Simulation summary

GGA-PBEsol gives the band of the rock of CH3 bonded to Si (mixed with the antisymmetric Si-C stretch of CH3 bonded to Si; the 2nd highest in wavenumber of 3 such; 2 modes per cell) at the reacting site before the step O-SiMe3* + SiH2Cl2 → O-SiH2Cl* + SiMe3Cl (earlier: SiMe3(NMe2) binds at O-H and loses NMe2 as HNMe2) on α-cristobalite SiO2(101) with 4.9 single silanols per nm² (1.6 nm² cell) (remark: not checked against measurements) an infrared intensity (per cell, field normal to the surface) of 0.1 km/mol.